Computed values

InGaZnO4 in the amorphous phase, O atom (bonded to 1 In and 2 Ga; to 2 Ga and 1 Zn without the defect; 3.87 Å from the defect) at interstitial H (charge -1; as a hydroxyl; nearest metals Zn at 2.2 Å, Ga at 2.4 Å, Ga at 2.6 Å, In at 2.7 Å and Ga at 3.1 Å) / r2SCAN meta-GGA (remark: such values missed their lab check; a learned potential made the glass; the structure isn't a minimum in HSE06; metals trap two of the electrons, and in HSE06 such forms are almost never as stable as charge +1; includes a lasting rearrangement of the glass) / NQCC C_Q for ¹⁷O: 3.94 MHz / quadrupole asymmetry parameter η: 0.60